r²SCAN+rVV10 predicts that Ag3PTe4 (Pmn2_1) has a modulus of elasticity in shear of 12 GPa and a modulus of elasticity in tension of 33 GPa.
r2SCAN gives Ag2HgSiO4 (Fmm2) an average volume per atom of 14.4 Å3/atom.
vdW-DF3-opt2 gives BaCu (P6_3/mmc) a formation energy from the elements of -0.10 eV atom⁻¹.
r2SCAN predicts that the (1 1 0) surface of ordered Ta0.5Nb0.5O2 (I4_1md) has an E_surf of 1.09 J/m^2.
r²SCAN, for the best-conducting or the mean polarisation gives W3Mn20C6 (R-3m) (remark: above a zero of ε1 at 2.62 eV that is too damped to count) an energy of the lowest-lying plasmon mode for the most conducting or the mean polarization of 23.06 eV.
ensemble Monte Carlo (on r²SCAN's valleys corrected by HSE06) predicts that ZnIn2SnO6 (R3) has a relative decrease in electron velocity between the peak-velocity field and twice that field of 31 %, a peak drift velocity v_p of electrons of 2.82 10⁷ cm/s, an E-field to attain 90% of max. electron velocity of 230 kV/cm, a Monte Carlo electron mobility along the field of 310 cm² V⁻¹ s⁻¹, a field E_peak of maximum electron drift velocity of 290 kV/cm and an average carrier energy for electrons under a 300 kV/cm applied field of 1.183 eV.
r2SCAN gives Nb4Ni4Si7 (I4/mmm) a formation energy from the elements of -0.65 eV atom⁻¹.
Boltzmann equation in r²SCAN gives Dy3GaTe2 (Immm) a r2SCAN BTE coherent share of κ_lat at 300 K of 2.00 % and a mean fractional phonon linewidth ⟨Γ/ω⟩ at T = 300 K from r²SCAN of 0.8 %.
DD-r²SCANH with spin-orbit coupling predicts that Ag2MgSiSe3S (Cm) has an E_g^dir − E_g (DD-r2SCANH) of 0.06 eV.
r2SCAN gives K2Sr2Si2O7 (P-31m) a formation energy from the elements of -2.89 eV atom⁻¹.
strained cells' levels (r²SCAN, without spin-orbit coupling) gives GaO (Imm2) an electron deformation potential of 7.3 eV.
r2SCAN gives RuAs4 (C222_1) an average volume per atom of 18.9 Å3/atom.